| Compound | Case | Functional | Remark | Activation barrier from the separately adsorbed reactants [eV] |
|---|---|---|---|---|
| the reaction N(CH3)2* + O* → CH3NCH2* + OH* on Mo(110) | - | rev-vdW-DF2 | this method missed its lab check; a lower path, on which other bonds change too, may exist | 1.34 |
| elementary step SiCl(ads) + H(ads) → HCl(ads) + Si(ads) on Rh(111) | - | r2SCAN+rVV10//rev-vdW-DF2 | the same calculation in rev-vdW-DF2 missed its lab check; only an estimate, as no saddle converged; the slab's lower magnetic state isn't used | 1.82 |
| CH<sub>2</sub>C(CH)CH<sub>2</sub> + O → CH<sub>2</sub>C(C)CH<sub>2</sub> + OH reaction with all species adsorbed on Ru(0001) | - | optB88-vdW//rev-vdW-DF2 | the same calculation in rev-vdW-DF2 missed its lab check | 1.52 |
| the reaction Ir(hfac)(CO)2* + O* → Ir(hfac)(CO)* + CO2* on Ir(111) | hfac: hexafluoroacetylacetonate | RPBE//rev-vdW-DF2 | - | 1.55 |